DFT results

Q: What does r2SCAN+U shifted to the HSE06 gap give for triclinic Fe<sub>2</sub>V<sub>3</sub>P<sub>6</sub>O<sub>24</sub>Te (space group P1)?
A: The refractive index at long wavelengths is 1.89, the electronic permittivity is 3.56, the refractive index at 589 nm is 1.74, the birefringence at long wavelengths is 0.034, the birefringence at 589 nm is 0.331 and the onset of direct absorption at 1 per μm is 1.81 eV.

Task: estimate the HSE06 result for triclinic C<sub>6</sub>H<sub>4</sub>O<sub>2</sub>NCl (space group P-1).
Answer: theoretical least direct gap 4.52 eV and theoretical band gap with spin-orbit coupling 4.45 eV

Task: estimate the r²SCAN result for monoclinic Zr<sub>8</sub>ZnSn<sub>2</sub> intermetallic (space group C2/m).
Answer: magnetisation 0.045 T and spin polarisation at Fermi level 8 %

Task: estimate the r²SCAN result for orthorhombic La<sub>2</sub>Mg<sub>4</sub>RhCu intermetallic (space group Amm2).
Answer: permittivity at 633 nm (ε1) -5.3 and permittivity at 633 nm (ε2) 21

Task: estimate the r²SCAN result for tetragonal Sr<sub>2</sub>NiPt<sub>3</sub>Al<sub>4</sub> intermetallic (space group P-4m2).
Answer: resistivity times mean free path along worst axis 29.0 ×10⁻¹⁶ Ω m²

Task: estimate the HSE06 result for cubic Ba<sub>2</sub>SrTeO<sub>6</sub> (space group Fm-3m).
Answer: theoretical band gap 5.31 eV

Task: estimate the r²SCAN result for tetragonal ScRh<sub>4</sub>PdGa<sub>2</sub> intermetallic (space group P4/mmm).
Answer: interband ε2 (3 eV) 16 and interband ε2 (5 eV) 9.3

Task: estimate the r2SCAN+rVV10 result for La7BBr12 (space group R-3).
Answer: mean electron effective mass 1.10 m_e

Task: estimate the r2SCAN+rVV10 shifted to the HSE06 gap result for triclinic C<sub>26</sub>H<sub>30</sub>N<sub>2</sub>NiO<sub>4</sub>P<sub>2</sub>S<sub>4</sub> (space group P-1).
Answer: refractive index at long wavelengths 1.82, electronic permittivity 3.32, refractive index at 589 nm 1.87, birefringence at long wavelengths 0.182, birefringence at 589 nm 0.205 and Abbe number 23

Q: What does r2SCAN+rVV10 give for monoclinic MnSb<sub>4</sub>S<sub>7</sub> (space group C2/m)?
A: The mean spins with what they induce (Mn) is 5 μB.

Task: estimate the r²SCAN result for orthorhombic Au<sub>3</sub>Al<sub>2</sub> intermetallic (space group Pnma).
Answer: unscreened plasma energy of free electrons 4.57 eV, least unscreened plasma energy over polarisations 4.31 eV, plasmonic quality −ε1/ε2 at 633 nm 0.62, sunlight absorbed by an opaque piece 29 %, daylight through a 10 nm film 19 % and width of hyperbolic range 0.00 eV

Task: estimate the HSE06 result for monoclinic LaWON<sub>2</sub> (space group P2<sub>1</sub>/c).
Answer: theoretical band gap 0.00 eV